First-principles data

We ran transition-state theory on r2SCAN+rVV10 on HfCl4 adsorbed on a full inhibitor layer of acetylacetone (enol) (bound by Hacac + NH2* → C5H7O2* + NH3; 3.4 per nm²), less one molecule per cell, on amorphous Si3N4 with 4.3×10¹⁴ cm⁻² NH2 and 4.3×10¹⁴ cm⁻² NH (1.16 nm² slab cell, gas phase at 10 Pa) (remark: not checked against measurements; one patch of a glass that a learned potential made; the slab has a lower form; with estimated vibrations) and found that its log10 of the equilibrium fractional coverage by the intact molecule, ignoring reactions (250 °C) is -0.2.
When the gas-phase dissociative electron attachment e⁻ + MoCl3(OtBu) → MoCl2(OtBu) + Cl⁻ is calculated with ωB97M-V//ωB97X-D3(BJ) (remark: not checked against measurements), the thermochemical threshold energy at 0 K is -0.24 eV.
When an H atom (neighbours In at 1.92 Å (which has 6 O), In at 1.93 Å (5 O); nearest O at 2.41 and 2.60 Å) at an O vacancy holding one H (charge -1; as H on metal; the missing O was bonded to 3 In; nearest metals In at 1.8 Å, In at 1.9 Å, In at 2.2 Å, In at 3.5 Å and In at 3.5 Å) in amorphous In2O3 is calculated with r2SCAN (remark: such values missed their lab check, which had only other elements; a learned potential made the glass; it may ionize in a larger cell; metals trap two of the electrons, and in HSE06 such forms are almost never as stable as charge +1), the quadrupole coupling C_Q of ²H is 0.043 MHz and the field-gradient asymmetry η is 0.45.
When thin melt-quenched TiN film on fcc Ir(100) (overlayer of 44 atoms/nm², configurational average (n = 2), 118 Å² surface supercell) is calculated with PBEsol + spin-orbit coupling + Boltzmann transport (remark: the same calculation in r2SCAN missed its lab check; a learned potential made the layer; so thin a layer can crystallize, which makes the result depend on the cell), the diffuseness 1 - p of electron scattering (share of drift momentum lost, 0 if specular) is 0.711 and the added resistivity times thickness per surface of a thick film is 5.47 μΩ cm nm.
When Tl-doped Ge (Fd-3m, 6.8×10²⁰ cm⁻³, 1.56 at.% substitutional Tl) (periodic charge-neutral doping, pristine r2SCAN lattice constants, SOC not included, using the L-valley conduction band edge) is calculated with LAK on r2SCAN geometries (remark: not checked against measurements), the Fermi level below the valence band edge is 0.296 eV and the Fermi level below the conduction band edge is 0.919 eV.
We ran HSE06-D3//r2SCAN+rVV10 on TiCl4 adsorbed on fluorinated hexagonal La2O3(0001), with 15.0 F per nm² (coverage 0.83 per nm², intact) (remark: not checked against measurements; one of several forms of this termination; the surface is metastable, as it has a lower form) and found that its adsorption energy (negative if bound) is -1.13 eV.
We ran ωB97X-D3(BJ) on the gas-phase reaction Hf(CH3)2Cp2 + Si(NH2)4 → Hf(NHSi(NH2)3)(CH3)Cp2 + CH4 (second reactant: a molecular model of an amino group; surface modeled: silicon nitride) and found that its Hf-N distance (new bond in the first product) is 2.07 Å, its Hf-N Mayer bond order (new bond in the first product) is 1.04, its Hirshfeld charge on the Hf in the first product is 0.56 e, its H-C distance (new bond in the second product) is 1.10 Å and its H-C Mayer bond order (new bond in the second product) is 1.00.
We ran rev-vdW-DF2//r2SCAN+rVV10 on the etch step (*Si)2(*SiBr)SiBr + HCl(g) → (*Si)2SiBrCl + *SiHBr (HCl breaking the Si-Si dimer bond) on Br/Si(100)-(2×1) with Br-Si-Si-Br dimers (in-plane cell area of 1.18 nm²) (remark: not checked against measurements) and found that its adsorption energy before reaction (negative if bound) is -0.18 eV and its reaction energy (from the separated reactants to the product) is 0.40 eV.
When H2O adsorbed on hydroxylated α-Al2O3(0001), with 15.3 bridging OH per nm² (coverage 0.73 per nm², intact) is calculated with r2SCAN+rVV10, the shortest hydrogen bond (O-H···O, from the adsorbate's H to the acceptor) is 1.66 Å and the largest change in O-H bond length on adsorption is 0.035 Å.
When the loss of one F atom from adsorbed Zn(C2H5)F to the Ru(0001) surface, leaving Zn(C2H5)* and F* is calculated with harmonic transition-state theory on r2SCAN+rVV10//rev-vdW-DF2 (remark: the same calculation in rev-vdW-DF2 missed its lab check on barriers), the log10 of the forward rate constant in s⁻¹ (200 °C) is 11.4, the log10 of the forward rate constant in s⁻¹ (300 °C) is 11.7, the log10 of the forward rate constant in s⁻¹ (400 °C) is 11.9, the log10 of the backward rate constant in s⁻¹ (300 °C, per site at unit coverages) is 11.5 and the log10 of the reaction probability per collision from the gas (300 °C) is 0.0.
When Ru(tmm)(CO)3 adsorbed on Al-terminated RuAl(100) precovered with 1.9 tmm per nm² (1.61 nm² cell, tmm: trimethylenemethane) is calculated with r2SCAN+rVV10//rev-vdW-DF2 (remark: the same calculation in rev-vdW-DF2 missed its lab check on clean surfaces), the adsorption energy (negative if bound) is -1.50 eV and the change in adsorption energy from the clean surface (positive if weaker) is 0.03 eV.
When Si–N bond cleavage in the silicon nitride cluster model Si(NH2)2F-NHSiH3 by HF with HCl in aqueous solution (3 additional explicit water molecules, 1 M preassociated etchant, associative pathway) is calculated with r2SCAN-D4/SMD//B3LYP-D4 (remark: this method missed its lab check), the Gibbs energy of the third intermediate relative to the separated reactants (adduct, 25 °C) is -71.2 kJ/mol, the Gibbs energy of the fourth transition state relative to the separated reactants (2 H transfers, 25 °C) is -66.6 kJ/mol, the Gibbs energy of the fourth intermediate relative to the separated reactants (adduct, 25 °C) is -143.5 kJ/mol, the Gibbs energy of the fifth transition state relative to the separated reactants (Si-N breaks, 25 °C) is -113.6 kJ/mol and the Gibbs energy of the product complex relative to the separated reactants (25 °C) is -129.0 kJ/mol.
When the etch reaction SnF4(s) + CH3OH(g) → SnF3(OCH3)(g) + HF(g) of bulk solid SnF4 (I4/mmm) is calculated with rev-vdW-DF2//r2SCAN+rVV10 (remark: only r2SCAN+rVV10 has a lab check's verdict), the overall reaction energy per atom removed is 1.65 eV.
We ran ωB97M-V/SMD//B3LYP-D4 on the aqueous Si-Si cleavage reaction between HF and the Si(SiH3)(OH)F-SiH3 cluster model of silicon (3 additional explicit H₂O, etchant at 1 mol L⁻¹, associative reaction path) (remark: this method missed its lab check) and found that its Gibbs energy of the reactant complex relative to the separated reactants (25 °C) is 19.9 kJ/mol, its Gibbs energy of the first transition state relative to the separated reactants (Si-F forms and 2 H transfers, 25 °C) is 31.7 kJ/mol, its Gibbs energy of the first intermediate relative to the separated reactants (adduct, 25 °C) is 23.2 kJ/mol, its Gibbs energy of the second transition state relative to the separated reactants (Si-Si breaks, 25 °C) is 74.7 kJ/mol, its Gibbs energy of the second intermediate relative to the separated reactants (with the bond broken and a new group on the center, 25 °C) is 61.2 kJ/mol and its Gibbs energy of the product complex relative to the separated reactants (25 °C) is -110.6 kJ/mol.
When the reaction La(THF)* + 3 Cl* → La vacancy + LaCl3(THF)(g) at a top La atom (originally bonded to 8 Cl) on (10-10) LaCl3 (cell area 1.96 nm²) is calculated with rev-vdW-DF2//r2SCAN+rVV10 (remark: not checked against measurements), the desorption energy of the etch product is 4.39 eV.
We ran PBEsol on BaPdSb2 (No. 63) (r²SCAN meta-GGA geometry, axes labelled b, c, a from longest to shortest) (remark: without dispersion, so weakly bound layers or chains may lie too far apart) and found that its mean Fermi velocity is 6.82 ×10⁵ m/s.
When Hf0.5Zr0.5O2:La,Si (antipolar Pbca, La = 12.5% of cations, Si = 6.25% of cations, compensating V_O = 3.12% of O sites) (relaxed lattice parameters and positions (zero stress), one Hf13Zr13La4Si2O62 SQS, no configurational averaging) is calculated with r2SCAN+rVV10, the mean Bader charge of La is 2.16 e, the mean Bader charge of Hf is 2.72 e, the mean Bader charge of Zr is 2.67 e, the mean Bader charge of Si is 3.30 e and the mean Bader charge of O is -1.38 e.
When an As dangling bond (backed by two Ga and one Al) near the interface of Al2O3 on As-terminated GaAs(001) (1.0 Å into the GaAs from interface 2, the lower As-terminated (001) face of GaAs against Al2O3, total charge +1, reaction: As-H + H on an anion → bare As + H2) is calculated with HISS (remark: one path at one site in one model; the bonds that change differ from those named; an end point may not be fully relaxed; more than one step, with one saddle converged; not checked against measurements), the reverse barrier is 2.26 eV.
We ran vdW-DF2 on acetone adsorbed on TiN(111), with a full layer of O in the places of the next N (coverage 1.08 per nm², intact) (remark: an idealized termination; a bond of the surface opens) and found that its shortest bond from adsorbate O to surface Ti is 2.00 Å.
We ran transition-state theory on optB88-vdW//r2SCAN+rVV10 on diethyl disulfide adsorbed on amorphous HfO2 surface bearing 6.7 OH groups per nm² (supercell area of 1.19 nm²) (remark: not checked against measurements; one patch of a glass that a learned potential made) and found that its Arrhenius activation energy of molecular desorption (250 °C) is 1.24 eV, its log10 of the rate constant of molecular desorption in s⁻¹ (150 °C) is 2.5, its log10 of the rate constant of molecular desorption in s⁻¹ (250 °C) is 5.3, its log10 of the rate constant of molecular desorption in s⁻¹ (350 °C) is 7.2 and its log10 of the rate constant of molecular desorption in s⁻¹ (450 °C) is 8.6.
We ran r2SCAN+rVV10 on 4H hexagonal SrHfO3 (stress-free, space group P31c) (remark: not checked against measurements; the 4H hexagonal cell's phonons weren't tested) and found that its mean bond length of Sr is 2.569 Å, its effective coordination number of Sr is 5.7, its mean bond length of Hf is 2.084 Å and its effective coordination number of Hf is 5.9.
We ran CCSD(T)//ωB97X-D3(BJ) on gaseous MoCpMe (name: (cyclopentadienyl)(methyl)molybdenum) (remark: not checked against measurements) and found that its vertical ionization energy is 6.44 eV, its adiabatic ionization energy is 6.24 eV, its vertical electron affinity is 0.61 eV, its adiabatic electron affinity is 0.67 eV and its anion vertical detachment energy is 0.91 eV.
We ran rev-vdW-DF2//r2SCAN+rVV10 on the reaction HfCp2Me2 → Hf(C5H5)2Me* + Me* (HfCp2Me2 = bis(cyclopentadienyl)dimethylhafnium) on amorphous WO3 with 4.1 OH per nm² (a model of tungsten's native oxide) (1.46 nm² cell) (remark: not checked against measurements; one patch of a glass that a learned potential made) and found that its reaction energy (from the separated reactants to the adsorbed products) is -1.41 eV.
We ran HSE06 on r2SCAN geometries (VASP) on As substituting for Si at the (0001) stacking fault, (4,1) in Zhdanov notation, in SiC (No. 186) (4H, Zhdanov sequence running toward the Si face, q = +1, with respect to the same defect at the bulk cubic site on the polar fault's low-energy side) (remark: not checked against measurements; uncertain by about 0.005 eV from the potential step across the fault) and found that its site energy (0.3 Å from the fault's middle towards the cation face, in cubic stacking) is 0.092 eV, its site energy (2.2 Å from the fault's middle towards the anion face, in cubic stacking) is 0.021 eV and its site energy (4.7 Å from the fault's middle towards the anion face, in cubic stacking) is -0.005 eV.
We ran PBE0-D3(BJ)//ωB97X-D3(BJ) on the O⁻ + S(OH)2⁺ ion-pair channel of gas-phase SO(OH)2 under electron impact (parent molecule: sulfurous acid) (remark: not checked against measurements) and found that its thermochemical threshold energy at 0 K is 12.24 eV.
We ran r2SCAN + T-matrix and Boltzmann transport on Mg-site Sr in rock-salt MgO (neutral, defect concentration 1 × 10²⁰ cm⁻³) (remark: this method missed its lab check) and found that its lattice thermal conductivity at 300 K (free paths limited by boundaries to 20 nm) is 16.0 W/(m K), its lattice thermal conductivity at 300 K (free paths limited by boundaries to 100 nm) is 24.1 W/(m K) and its lattice thermal conductivity at 300 K (free paths limited by boundaries to 1000 nm) is 31.7 W/(m K).
We ran r2SCAN+rVV10//rev-vdW-DF2 on the reaction HCO* → CH* + O* on Cu(111) (remark: the same calculation in rev-vdW-DF2 missed its lab check) and found that its activation barrier from the adsorbed reactant is 1.41 eV.
When an O atom (bonded to 1 In and 3 Zn; 3.01 Å from the defect) at an O vacancy (charge 0; the missing O was bonded to 1 In and 3 Zn; nearest metals Zn at 1.7 Å, In at 1.9 Å, Zn at 1.9 Å, Zn at 2.2 Å and Zn at 3.0 Å) in amorphous In-Zn oxide (In:Zn = 1:3) is calculated with LAK on r2SCAN geometries (remark: such values missed their lab check; a learned potential made the glass; it may ionize in a larger cell; the sign means little, as η is near 1), the quadrupole coupling C_Q of ¹⁷O is 2.08 MHz.
When the reaction O-H* + SiMe2(NMe2)2 → O-SiMe(NMe2)2* + CH4 (first ligand exchange) on alpha-cristobalite SiO2 (101) surface, single silanol coverage 4.9 /nm² (surface supercell of 1.63 nm²) is calculated with r2SCAN+rVV10, the length of the new Si-O bond in the product is 1.65 Å.
When wurtzite-type Al0.75Sc0.25N with lutetium substituted on 2.08% of the cation sites (zero external stress, single Al35Sc12LuN48 SQS cell, lowest-lying free (unconstrained) switching path found, 48-f.u. cell) is calculated with r2SCAN+rVV10, the volume per cation site (at the transition state) is 22.98 Å³, the c/a ratio (at the transition state) is 1.545 and the computed band gap (at the transition state) is 3.3 eV.
We ran LAK on r2SCAN geometries on an O atom (bonded to 1 In, 1 Ga and 1 Zn; to 1 In, 1 Ga and 2 Zn without the defect; 2.16 Å from the defect) at an O vacancy (charge 0; the missing O was bonded to 2 In and 1 Ga; nearest metals In at 1.7 Å, In at 1.8 Å, Ga at 2.2 Å, Ga at 2.9 Å and In at 3.4 Å) in a-InGaZnO4 (low density, 5.24 g/cc) (remark: such values missed their lab check; a learned potential made the glass; the sign means little, as η is near 1) and found that its quadrupole coupling C_Q of ¹⁷O is -3.35 MHz.
When the aqueous half-reaction [MoO3F(H2O)2]⁻ + e⁻ ⇌ [MoOF(OH)4]²⁻ is calculated with ωB97M-V/SMD//B3LYP-D4 with 12 explicit outer waters (remark: the method's mean absolute error on like measurements is 0.19 V), the standard reduction potential vs SHE is -0.32 V.